First-principles data

| compound | space group | system | method | remark | result |
|---|---|---|---|---|---|
| Mo$_2$RhCu | P4/mmm | - | PBEsol+DMFT | - | largest persistent d-electron local moment in the paramagnet 0.117 μB; maximum short-time (τ = 0) d-shell moment 1.779 μB; quasiparticle mass enhancement 1.160 |
| PtFe$_3$ | R$\bar{3}$m | - | PBEsol+DMFT | - | largest persistent d-electron local moment in the paramagnet 2.363 μB; maximum short-time (τ = 0) d-shell moment 2.683 μB |
| Cu$_2$CrInO$_4$ | C2/m | - | PBEsol+DMFT | not the ground state | largest persistent d-electron local moment in the paramagnet 2.958 μB; maximum short-time (τ = 0) d-shell moment 3.091 μB |
| Mn$_3$ZnC | Pm$\bar{3}$m | - | PBEsol+DMFT | - | largest persistent d-electron local moment in the paramagnet 2.667 μB; maximum short-time (τ = 0) d-shell moment 3.067 μB |
| TiAl | Pnma | - | PBEsol+DMFT | - | largest persistent d-electron local moment in the paramagnet 0.161 μB; maximum short-time (τ = 0) d-shell moment 1.672 μB; quasiparticle mass enhancement 1.206 |
| Sr$_2$Rh$_3$Zn | R$\bar{3}$m | - | PBEsol+DMFT | - | largest persistent d-electron local moment in the paramagnet 0.115 μB; maximum short-time (τ = 0) d-shell moment 1.072 μB; quasiparticle mass enhancement 1.222 |
| ScCoH$_6$ | R$\bar{3}$m | - | PBEsol+DMFT | - | largest persistent d-electron local moment in the paramagnet 0.030 μB; maximum short-time (τ = 0) d-shell moment 1.237 μB |
| Sc2RhSn | P4/mmm | - | PBEsol+DMFT | - | largest persistent d-electron local moment in the paramagnet 0.049 μB; maximum short-time (τ = 0) d-shell moment 1.190 μB; quasiparticle mass enhancement 1.034 |
| Ni$_4$ZnAl$_3$ | P4/mmm | - | PBEsol+DMFT | - | largest persistent d-electron local moment in the paramagnet 0.055 μB; maximum short-time (τ = 0) d-shell moment 0.942 μB; quasiparticle mass enhancement 1.186 |
| ZrNbRuN$_3$ | P6$_3$22 | - | PBEsol+DMFT | - | largest persistent d-electron local moment in the paramagnet 0.170 μB; maximum short-time (τ = 0) d-shell moment 1.566 μB; quasiparticle mass enhancement 1.162 |
| Sc$_2$CoAg | P4/mmm | - | PBEsol+DMFT | - | largest persistent d-electron local moment in the paramagnet 0.435 μB; maximum short-time (τ = 0) d-shell moment 1.489 μB; quasiparticle mass enhancement 1.432 |
| B2 RuAl | - | +3% shear, axes [001] and [110] | PBEsol+DMFT | - | largest persistent d-electron local moment in the paramagnet 0.149 μB; maximum short-time (τ = 0) d-shell moment 1.406 μB; quasiparticle mass enhancement 1.202 |